Task: estimate the rev-vdW-DF2 result for a single Mg-for-Mo substitution 4.6 Å deep in the Mo/Si-terminated (110) slab of tetragonal MoSi2.
Answer: height of Mg above the clean surface's top atoms -4.47 Å, displacement of Mg from the lattice site 0.09 Å, distance from Mg to the nearest Si 2.67 Å, distance from Mg to the nearest Mo 3.14 Å, Bader charge of Mg 1.53 e and largest displacement of a host atom 0.16 Å